Simulation summary

1. Ni2Pt3Y (Cmmm, #65): PET-OMat-S (machine-learned potential) formation energy from the elements -0.63 eV/atom
2. Ga3AlO6 (R3): DFT (PBE) formation energy from the elements -2.11 eV/atom